According to HSE06 ΔSCF on r²SCAN+rVV10 geometries, a surface Al atom (bonded to 4 O and F, and to F of the adsorbate; 3.2 Å below the adsorbate-free surface's top heavy atom) beside reacted F2 (split into 2 × F (on Al)) on F-terminated amorphous Al2O3 (7.2 F nm⁻²) (adsorbed at an areal density of 0.90/nm²) (remark: its lab check passed, but had no case like this; one small patch, and a learned potential made the glass; the surface is metastable, as it has a lower form; its calibration, in a metal, may not carry over; other products may be lower) has an Al 2p3/2 binding energy (referenced to the vacuum level of the adsorbate-free surface, calibrated to one measured line) of 80.96 eV.